{"formula": "zinc-blende CdS", "case": "silver replacing cadmium (Ag_Cd)", "xc": "hybrid DFT (HSE06)", "closest silver–sulfur distance, charge state 0 [Å]": 2.50, "magnitude of the Ag displacement from its lattice site for defect charge 0 [Å]": 0.02, "closest silver–sulfur distance, charge state -1 [Å]": 2.54, "magnitude of the Ag displacement from its lattice site for defect charge -1 [Å]": 0.02}
{"formula": "free-standing 2H-WS₂ monolayer with Ag at the W site", "xc": "hybrid DFT (HSE06)", "remark": "such sites, shapes and spins missed their lab check", "nearest-neighbor distance of the Ag atom (to S) in the -1 charge state [Å]": 2.53, "Bader charge of the Ag atom in charge state -1 [e]": 0.42, "nearest-neighbor distance of the Ag atom (to S) in the -2 charge state [Å]": 2.60, "Bader charge of the Ag atom in charge state -2 [e]": 0.43}